First-principles data

According to r2SCAN meta-GGA, RhSn10Ge4SbO32 (Fmmm, No. 69) has an enthalpy of formation of -1.75 eV per atom.
At the r2SCAN+rVV10 level, CsTl3F4 (Pm, No. 6) shows an enthalpy of formation of -2.11 eV per atom.
According to r2SCAN meta-GGA, ScFePt2 (I4/mmm, No. 139) has an enthalpy of formation of -0.81 eV per atom.
At the r2SCAN+rVV10 level, ErMoO4Cl (C2/m, No. 12) shows an enthalpy of formation of -2.79 eV per atom.
According to r2SCAN+rVV10, Ca3GeI2 (C2/m, No. 12) has an enthalpy of formation of -1.29 eV per atom.
According to r2SCAN meta-GGA, ordered Hf0.25Ti0.75Ru (Im-3m, No. 229) has an enthalpy of formation of -0.81 eV per atom.
At the r2SCAN meta-GGA level, hafnium(IV) nitride (Hf3N4) (Cmcm, No. 63) shows an enthalpy of formation of -1.85 eV per atom.
According to r2SCAN meta-GGA, Ru2Ge3 (P-4c2, No. 116) has an enthalpy of formation of -0.32 eV per atom.
At the DFT (PBEsol) level, SrHfZrOs3PtAl2 (Pmmn, No. 59) shows an enthalpy of formation of -0.58 eV per atom.
According to r2SCAN meta-GGA, Hf13C8P3S3 (P3m1, No. 156) has an enthalpy of formation of -1.27 eV per atom.
According to r2SCAN+rVV10, Na5Li(C2O4)3 (P-1, No. 2) has an enthalpy of formation of -1.68 eV per atom.
At the r2SCAN meta-GGA level, Zn2O(SeO3) (P2_13, No. 198) shows an enthalpy of formation of -1.29 eV per atom.
According to HSE06 hybrid DFT, ZnBe2O3 (Fdd2) has an enthalpy of formation of -2.34 eV per atom.
At the r2SCAN meta-GGA level, BaScTi5O3N5 (I4/mmm, No. 139) shows an enthalpy of formation of -2.46 eV per atom.
According to r2SCAN meta-GGA, Hf3Cd2N2 (R-3m, No. 166) has an enthalpy of formation of -1.09 eV per atom.
At the r2SCAN meta-GGA level, NaB9As2P8 (C222, No. 21) shows an enthalpy of formation of -0.42 eV per atom.